formula, symmetry, case, functional, remark, result
Cu₅AgBe₄, "P4mm, #99", -, r²SCAN, -, net magnetization 0.0 Bohr magnetons per atom
La₂Ge₃Te₅Se₅, "Pmn2₁, #31", "wavelength: 633, thickness: 10", r²SCAN, -, "minimum plasma frequency over polarization directions 0.04 eV; E_p,mid/E_p,max of the three principal plasma energies 0.90; reflectivity at 633 nm 36 %; plasmonic FOM (−Re ε/Im ε) at 633 nm 0.00; CIE L* 65; colour coordinate a* 4"
Pb₄S₇, "C2, #5", -, optB86b-vdW, -, calculated band gap 1.1 eV
Pb₂ZnMoO₆, "R3, #146", -, r2SCAN+U, -, volumetric mass density 8.52 g cm⁻³; formation energy ΔE_cp relative to the most competing phases 77 meV per atom
MnSi₃C₂N₂, "P4̄m2, #115", -, r²SCAN, -, bulk elastic modulus 211 GPa
Ba₂YbAl₂O₆, "R3̄m, #166", -, r²SCAN, the magnetic order is undecided, net magnetization 0.0 Bohr magnetons per atom
SF4, Fdd2, (110) surface, r2SCAN+rVV10, -, surface formation energy 0.1 J/m2
Li₂NiGeO₄, "C2/m, #12", temperature: 300, HSE, without scattering by spins, "κ_L along the highest-κ_L direction (BTE, HSE06, 300 K) 15.53 W/m-K; mean lattice contribution to the thermal conductivity at 300 K with all elements monoisotopic (Boltzmann equation, HSE06) 11.61 W/m-K; κ_lat (a axis, 300 K, HSE06 BTE) 6.10 W/m-K; lattice thermal conductivity along the b axis at 300 K from the Boltzmann transport equation with HSE06 15.53 W/m-K; lattice thermal conductivity along the c axis at 300 K (BTE, HSE06) 12.72 W/m-K"